{"compound": "hexagonal TaN", "space_group": "#189", "system": "Li impurity, chemical potentials bounded by the elemental phases or spontaneous vacancy formation, competing compounds not considered", "method": "RPBE on r²SCAN geometries", "remark": "the same calculation in r2SCAN missed its lab check; may not be converged with the cell's size; this route is in doubt", "Ta-rich equilibrium activation enthalpy of diffusion via V_Ta, with its most stable site as the zero of energy [eV]": 6.47, "equilibrium activation energy for diffusion by the Ta vacancy mechanism, relative to its most stable site (N-rich limit) [eV]": 4.51}